Computed values

r2SCAN+rVV10, with faces that a learned potential relaxed and DFT didn't predicts that InSn2S4 in #11 has an E_f (5 nm NP, from slabs relaxed by MLIP, not DFT) of -0.491 eV per atom.

r2SCAN, with faces that a learned potential relaxed and DFT didn't gives ZrSi2-type hafnium disilicide an E_f (5 nm NP, from slabs relaxed by MLIP, not DFT) of -0.326 eV per atom.

r2SCAN+rVV10, with faces that a learned potential relaxed and DFT didn't gives Ga2GeTe in #115 an E_f (5 nm NP, from slabs relaxed by MLIP, not DFT) of -0.054 eV per atom.

r2SCAN, with faces that a learned potential relaxed and DFT didn't gives Y2IrO6 in #19 an E_f (5 nm NP, from slabs relaxed by MLIP, not DFT) of -2.372 eV per atom.